Nb4Mo5 (space group P-3m1), V_{Mo}[0] (next to 1 Mo and 7 Nb), simulation box of 36 atoms by SCAN+rVV10 -> density of states within about 0.4 eV of the Fermi energy 0.606 states/eV per atom
NiAs-type aluminum monophosphide (space group P63/mmc), S_{P}, 1 in every 24 substituted by r2SCAN+D3(BJ) -> density of states within about 0.4 eV of the Fermi energy 0.083 states/eV per atom
Nb10LiGa7 (space group Cm), close pair by r2SCAN+SOC -> density of states within about 0.4 eV of the Fermi energy 0.498 states/eV per atom
La2Te5 (space group Cmcm), neutral La interstitial, 28-atom cell by r2SCAN+D3(BJ) (remark: doubtful: the cell, or its vacuum, may be too small for this result) -> density of states within about 0.4 eV of the Fermi energy 0.256 states/eV per atom
HfTa2Pt2S10 (space group P-1), Cl_{S} (next to 1 Hf and 2 Ta), 1 in every 20 substituted by rVV10 -> density of states within about 0.4 eV of the Fermi energy 0.390 states/eV per atom
Pt2Au19Cu14 (space group P-1), intermediate pair configuration by DFT (LDA) -> density of states within about 0.4 eV of the Fermi energy 0.295 states/eV per atom
Zr2Co3Al (space group P63/mmc), Pt_{Co}, x_Pt = 5.56% by hybrid DFT (HSE06) (remark: doubtful: the average over energy may be far from the value at the Fermi level itself, and can even change the other way) -> density of states within about 0.4 eV of the Fermi energy 0.514 states/eV per atom
Ag6TeO8 (space group R-3), V_{O}[0] (next to 1 O), simulation box of 30 atoms by DFT (r2SCAN) -> density of states within about 0.4 eV of the Fermi energy 0.440 states/eV per atom